Simulation summary

W$_4$Fe$_3$ [#191] by r2SCAN meta-GGA => R(450 nm) 59 %, R(550 nm) 59 %, R(633 nm) 64 %, R(650 nm) 65 %